Simulation summary

| formula | symmetry | system | functional | remark | result |
|---|---|---|---|---|---|
| As₂SeS₂ | P2₁/c | - | r²SCAN+rVV10 | - | formation energy -0.15 eV/atom |
| ordered ZnSe₀.₁₂₅S₀.₈₇₅ | Pmn2₁ | - | r²SCAN+rVV10 | - | shear modulus 34 GPa; Young's modulus 89 GPa |
| BaAl₂C₂ | P3̄m1 | - | DFT (r2SCAN) | - | shear modulus 91 GPa; Young's modulus 215 GPa |
| Li2Mg2Te3 | Cmcm | - | a learned potential, on a structure that the potential relaxed and DFT didn't | - | volume by a learned potential, on a structure that it relaxed and DFT didn't 30.01 Å³ per atom; formation energy by a learned potential, on a structure that it relaxed and DFT didn't -1.040 eV per atom; energy above rivals by a learned potential, on a structure that it relaxed and DFT didn't 91 meV per atom |
| AgAu₂TaSe₄ | P4̄2m | - | r²SCAN+rVV10 | - | magnetic moment 0.00 μB/atom |
| Li₂CaMgAl₂N₄ | P1̄ | - | DFT (r2SCAN) | - | magnetic moment 0.00 μB/atom |
| Y₁₂Hf₁₅N₂₈ | R3̄ | - | DFT (r2SCAN) | - | calculated band gap 0.00 eV |
| MnO2 | Pnma | - | r²SCAN+rVV10 | - | shear modulus 89 GPa; Young's modulus 233 GPa |
| TiNbN₂ | P6₃/mmc | - | DFT (r2SCAN) | the magnetic order is undecided | largest atomic moment 0.23 μB; magnetisation 0.00 T; size of the spin polarisation at Fermi level 0.00 %; lead of parallel spins over the best other order -0.7 meV per magnetic atom |
| NiSnO₃ | Ibca | - | hybrid DFT (HSE06) | - | formation energy -1.58 eV/atom |
| PbAlSbO₆ | P312 | - | hybrid DFT (HSE06) | - | calculated least direct gap 3.33 eV; calculated band gap with spin-orbit coupling 3.18 eV |
| FeCoAs | P-62m | compare: mixture | RPBE against the same mixture relaxed again | - | energy in RPBE above the mixture of its competing phases 74 meV per atom |
| (0001)-oriented Ti₆Al₄N₃ surface | R3̄m | - | DFT (r2SCAN) | - | surface energy 1.15 J/m2 |
| (121)-oriented MgV₂O₄ surface | I4₁/amd | - | DFT (r2SCAN) | may be polar | surface energy 1.67 J/m2 |
| Ca₃BiI₃ | Pm3̄m | - | r²SCAN+rVV10 | - | bulk modulus 30 GPa |
| TlAgMgCdSe4 | Pc | (100) surface | DFT (r2SCAN) | - | surface energy 0.33 J/m2 |